crystal; symmetry; case; method; remark; result
Rh; Fm-3m; kink in the B step (close-packed, with a triangular microfacet) on the (111) surface, unreconstructed, from the vicinal (17 19 9) surface with kinks 12.0 Å apart and terraces 7.7 Å wide; LDA on rescaled PBEsol geometries; the same calculation in r2SCAN+rVV10 missed its lab check; "kink formation energy 300 meV; mean distance between thermal kinks (estimated at 25 °C for independent kinks) 16000 nm; mean distance between thermal kinks (estimated at 200 °C for independent kinks) 210 nm; mean distance between thermal kinks (estimated at 400 °C for independent kinks) 24 nm"
HZO; P1̄; K substituting for Hf, ordered alloy, under the most favorable growth conditions for the defect, Δμ_K = -2.19 eV and Δμ_Hf = -9.21 eV relative to the elemental phases; r2SCAN with HSE06 band edges; not checked against measurements; "formation energy with Fermi level at valence band top (charge +1) 4.83 eV; formation energy with Fermi level at valence band top (charge -1) 7.24 eV; formation energy with Fermi level at valence band top (charge -3) 10.29 eV; formation energy with Fermi level in mid gap 2.22 eV"
hafnium orthosilicate; I4₁/amd; complex formed by La substituting for Hf and Y substituting for Hf, charge 0, spin 1, about C1 symmetry, nucleus: O with 1 Si at 1.60 Å, 1 Y at 2.29 Å and 1 La at 2.38 Å, 5.39 Å from the atom with the most spin; r2SCAN on HSE06 geometries; "the defect's images may have set the spin's place; in a test radical the isotropic part was over 25% off the all-electron value"; "isotropic ¹⁷O hyperfine coupling a -16.5 MHz; axial ¹⁷O hyperfine coupling b (A∥ = a + 2b) -25.4 MHz"
reaction Co(acac)3* → Co(CH3C(O)CHC(CH2)O)(acac)2* + H* on Si-terminated CoSi2(111) precovered with 2.0 acac per nm²; -; 1.49 nm² cell, acac: acetylacetonate; RPBE//rev-vdW-DF2; it binds differently on the clean surface; energy of the transition state less that on the clean surface, both relative to the gas 0.07 eV